Compound  System  Method  Remark  Result
near-interface Si-O bond (regular, non-defective) in SiO2 on polar-face Al0.25Ga0.75N  1.6 Å into the amorphous SiO2 from interface 1, the metal face, (0001), of Al0.25Ga0.75N against SiO2, total charge 0, reaction: Si-O + HF → Si-F + H-O  DFT (r2SCAN)  one path at one site in one model; may include a change elsewhere in the stack; not checked against measurements  energy of the initial state relative to the neutral site alone and HF in the gas -0.69 eV; energy of the transition state relative to the neutral site alone and HF in the gas 0.93 eV; energy of the final state relative to the neutral site alone and HF in the gas -1.83 eV
O vacancy near the SiO2/Si0.75Ge0.25(001) interface, with Si0.75Ge0.25 strained to Si  5.7 Å into the amorphous SiO2 from interface 1, total charge 0, reaction: Si-Si + HF → Si-F + H-Si  DFT (r2SCAN)  one path at one site in one model; the reactants have a lower arrangement; not checked against measurements  energy of the initial state relative to the neutral site alone and HF in the gas -0.05 eV
ordinary Si-Si bond in the interfacial region of SiO2 on relaxed Si0.25Ge0.75(001)  0.7 Å into the Si0.25Ge0.75 from interface 2, total charge 0, reaction: Si-Si + HF → Si-F + H-Si  HISS  one path at one site in one model; not checked against measurements  energy of the initial state relative to the neutral site alone and HF in the gas -0.03 eV; energy of the transition state relative to the neutral site alone and HF in the gas 1.95 eV; energy of the final state relative to the neutral site alone and HF in the gas -0.04 eV